First-principles data

* C6Al2Cl10N2S4 in P-1, at 2 GPa: PBEsol+D3(BJ) (remark: doubtful) electron effective mass 1.79 m_e
* tetragonal CaTiO3 in I4/mcm, -1.5% uniaxial strain along [001]: DFT-PBEsol (remark: doubtful) electron effective mass 0.72 m_e
* W3Se3S2Te in Cm: GFN1-xTB (tight binding) (remark: doubtful: it relaxed to a cell whose proportions differ from the given one's by over 8%) electron effective mass 0.52 m_e
* Li2LaYS4 in I-4m2: DFT-PBEsol electron effective mass 0.42 m_e